DFT results

crystal, case, theory, remark, result
formation of MoH(OH)Cl4 from MoOCl4 and H2 via gas-phase addition, -, PBE0-D3(BJ)//ωB97X-D3(BJ), not checked against measurements, activation enthalpy ΔH‡ at 298 K for the singlet pathway from isolated reactants 202.2 kJ/mol
gas-phase addition Mo((CH3)3CN)2(N(CH3)2)2 + NH3 → Mo((CH3)3CNH)((CH3)3CN)(N(CH3)2)2(NH2), -, ωB97M-V//ωB97X-D3(BJ), not checked against measurements, activation enthalpy ΔH‡ at 298 K for the singlet pathway from isolated reactants 99.7 kJ/mol
gas-phase reaction Hf(CH3)2Cp2 + SiF(OH)(OSiH3)2 → Hf(OSiF(OSiH3)2)(CH3)Cp2 + CH4, second reactant: a molecular model of a silanol beside a fluoride; surface modeled: silica, PW6B95-D3(BJ)//ωB97X-D3(BJ), not checked against measurements, activation enthalpy ΔH‡ at 298 K for the singlet pathway from isolated reactants -7.8 kJ/mol
gas-phase reaction Mn(EtCp)2 + H2O → Mn(EtCp)(OH) + EtCpH, -, ωB97M(2)//PBE0-D3(BJ), not checked against measurements; a ground state's spin is unsure; the products need a change of spin; the barrier from the reactants' complex may be much higher, single-step enthalpy of the transition state relative to separated reactants at 298 K 183.1 kJ/mol
gas-phase reaction Zn(iPr)2 + NH3 → Zn(iPr)(NH2) + C3H8, -, CCSD(T)//PBE0-D3(BJ), not checked against measurements; the barrier from the reactants' complex may be much higher, single-step enthalpy of the transition state relative to separated reactants at 298 K 105.7 kJ/mol
bimolecular gas-phase abstraction step H + WOCl4 → WOCl3 + HCl, -, PW6B95-D3(BJ)//ωB97X-D3(BJ), the same calculation in ωB97M-V missed its lab check on activation energies; strong spin-orbit coupling is left out, doublet TS enthalpy relative to isolated reactants (T = 298 K) -2.2 kJ/mol
gas-phase reaction Al(C2H5)2(EtCp) → AlH(C2H5)(EtCp) + C2H4, -, RPBE//PBE0-D3(BJ), the same calculation in ωB97M-V missed its lab check on main-group barriers, activation enthalpy at 298 K (one step) 134.2 kJ/mol
gas-phase reaction SiBr3N(CH3)2 → CH3NCH2 + SiHBr3, -, r2SCAN+rVV10//PBE0-D3(BJ), the same calculation in ωB97M-V missed its lab check on main-group barriers, activation enthalpy at 298 K (one step) 289.2 kJ/mol
gas-phase reaction Hf(OEt)4 + H2O → Hf(OH)(OEt)3 + EtOH, -, ωB97M(2)//PBE0-D3(BJ), not checked against measurements; the saddle lies below the separated products; the reactants first form a complex; the barrier from the reactants' complex may be much higher, single-step enthalpy of the transition state relative to separated reactants at 298 K -11.6 kJ/mol
the gas-phase silylation MoO2Cl2 + SiH2Cl2 → MoO2(SiHCl2)Cl + HCl, -, PBE0-D3(BJ)//ωB97X-D3(BJ), not checked against measurements, activation enthalpy ΔH‡ at 298 K for the singlet pathway from isolated reactants 148.3 kJ/mol
gas-phase reaction SiMe3(OMe) + HF → SiMe2F(OMe) + CH4, -, CCSD(T)//PBE0-D3(BJ), not checked against measurements; the barrier from the reactants' complex may be much higher, single-step enthalpy of the transition state relative to separated reactants at 298 K 138.7 kJ/mol
gas-phase oxidative addition CuCp + NH3 → CuH(NH2)Cp, -, ωB97M-V//ωB97X-D3(BJ), this method missed its lab check on activation energies, "ΔH‡ (298 K, triplet path, vs. separated reactants) 240.6 kJ/mol"
the gas-phase reaction WO2Br2 + H2 → WO2HBr + HBr, -, ωB97M-V//PBE0-D3(BJ), not checked against measurements, single-step enthalpy of the transition state relative to separated reactants at 298 K 147.8 kJ/mol; single-step activation free energy from separated reactants at 298 K and 1 bar 180 kJ/mol; single-step activation free energy from separated reactants at 500 K and 1 bar 203 kJ/mol; single-step activation free energy from separated reactants at 700 K and 1 bar 227 kJ/mol
bimolecular gas-phase abstraction step H + MoO2Br2 → MoO2Br + HBr, -, PW6B95-D3(BJ)//ωB97X-D3(BJ), the same calculation in ωB97M-V missed its lab check on activation energies; a far lower saddle may exist, doublet TS enthalpy relative to isolated reactants (T = 298 K) 18.3 kJ/mol
gas-phase reaction Si(NEt2)4 + HF → SiF(NEt2)3 + HNEt2, -, ωB97M(2)//PBE0-D3(BJ), not checked against measurements; the barrier from the reactants' complex may be much higher, single-step enthalpy of the transition state relative to separated reactants at 298 K 43.3 kJ/mol
gas-phase protolysis MoO2Br2 + (CH3)3CNH2 → MoO2((CH3)3CNH)Br + HBr, -, PBE0-D3(BJ)//ωB97X-D3(BJ), the same calculation in ωB97M-V missed its lab check on activation energies, activation enthalpy ΔH‡ at 298 K for the singlet pathway from isolated reactants 25.0 kJ/mol